First-principles data

compound; case; functional; remark; transition-state energy (relative to the separated reactants) [eV]
hydrogen-covered InN(000-1); reaction SiH2(g) + H* → SiH3* (insertion in a surface bond) at a surface N atom, θ_H = 0.75 ML, cell area 1.30 nm²; HSE06-D3(BJ)//r²SCAN+rVV10; "not checked against measurements; a higher saddle may lie on the way; a lower path may exist; a structure isn't fully relaxed"; -0.04